Calculated properties

We ran PBEsol+DMFT on a palladium atom occupying a silicon lattice site in chalcopyrite MgSiP2 (on 1 of 16 sublattice sites) and found that its max. long-lived d moment (PM state) is 0.124 μB and its largest instantaneous d-electron local moment is 0.778 μB.
We ran PBEsol+DMFT on an iron atom occupying a vanadium lattice site in B2 VRu in Pm-3m, no. 221 (25% Fe-doped) and found that its max. long-lived d moment (PM state) is 2.381 μB and its largest instantaneous d-electron local moment is 2.690 μB.
When a (11-20) slab of Cr2AlC in R3m, no. 160 (4.2 Å thick layer) is calculated with PBEsol+DMFT, the max. long-lived d moment (PM state) is 1.877 μB and the largest instantaneous d-electron local moment is 2.595 μB.
We ran PBEsol+DMFT on MnPt2Al4 in R-3m, no. 166 and found that its max. long-lived d moment (PM state) is 2.642 μB and its largest instantaneous d-electron local moment is 2.998 μB.
When Nb2SnTe6 in C2/m, no. 12 is calculated with PBEsol+DMFT, the max. long-lived d moment (PM state) is 0.163 μB, the largest instantaneous d-electron local moment is 1.756 μB and the quasi-particle mass in units of the bare band mass is 1.100.
When a neutral C vacancy (site 2 of 3) in Zr4V2C3N3 in P3m1 (36-atom cell) is calculated with PBEsol+DMFT, the max. long-lived d moment (PM state) is 1.457 μB and the largest instantaneous d-electron local moment is 2.140 μB.
We ran PBEsol+DMFT on TiMn2S6 in P-3m1, no. 164 and found that its max. long-lived d moment (PM state) is 2.996 μB and its largest instantaneous d-electron local moment is 3.255 μB.
When VFeP in Pnma is calculated with PBEsol+DMFT, the max. long-lived d moment (PM state) is 0.241 μB, the largest instantaneous d-electron local moment is 1.862 μB and the quasi-particle mass in units of the bare band mass is 1.337.